{"formula": "orthorhombic Mn3 Ru1 Ti4", "sg": "Pmmm", "case": "-1.6% biaxial strain in the (001) plane", "xc": "DFT-PBEsol", "longest distance from Ru to its first shell of neighbours [Å]": 2.628, "strain normal to the (001) plane [%]": 1.623}
{"formula": "Mo3RuCN", "sg": "Imm2", "case": "-1% uniaxial strain along [100]", "xc": "DFT (r2SCAN)", "longest distance from Ru to its first shell of neighbours [Å]": 2.158, "mean transverse strain [%]": 0.292}
{"formula": "La4Ru4AlGa", "sg": "C2", "case": "-1.2% biaxial strain in the (100) plane", "xc": "DFT (r2SCAN)", "longest distance from Ru to its first shell of neighbours [Å]": 3.241, "strain normal to the (100) plane [%]": 1.455}
{"formula": "orthorhombic Co1 Mo1 Ru6", "sg": "Cmm2", "xc": "DFT (r2SCAN)", "longest distance from Ru to its first shell of neighbours [Å]": 2.777}
{"formula": "orthorhombic Al8 Cu3 Ni1 Ru4", "sg": "Amm2", "case": "+1% biaxial strain in the (010) plane", "xc": "DFT (r2SCAN)", "longest distance from Ru to its first shell of neighbours [Å]": 3.079, "strain normal to the (010) plane [%]": -0.796}
{"formula": "HfZrTiRuN4", "sg": "P2/m", "case": "+4.5% biaxial strain in the (001) plane", "xc": "DFT (r2SCAN)", "longest distance from Ru to its first shell of neighbours [Å]": 2.241, "strain normal to the (001) plane [%]": -4.259}
{"formula": "orthorhombic Ir2 O8 Ru1 W1", "sg": "Cmm2", "case": "+1% uniaxial strain along [100]", "xc": "DFT (r2SCAN)", "longest distance from Ru to its first shell of neighbours [Å]": 2.037}
{"formula": "ZrRuSi", "sg": "Pnma", "case": "-1.2% uniaxial strain along [001]", "xc": "DFT (r2SCAN)", "longest distance from Ru to its first shell of neighbours [Å]": 2.491, "mean transverse strain [%]": 0.510}